Calculated properties

Compound & Case & Functional & E$_{vac}$ − E$_{CBM}$ [eV] \\
\hline
(010)-oriented monoclinic sodium hydroxide surface & thickness t = 15.2 Å & PBE+D3 & 0.98 \\